{"compound": "La2FePdO6", "space_group": "R-3", "method": "r2SCAN+rVV10", "remark": "not the ground state", "net magnetic moment μ [μB/atom]": 0.40}
{"compound": "intermetallic Mo6Ag (010)", "space_group": "Fmmm", "system": "8.8 Å thick", "method": "r2SCAN+D3(BJ)-ATM", "workfunction [eV]": 4.54}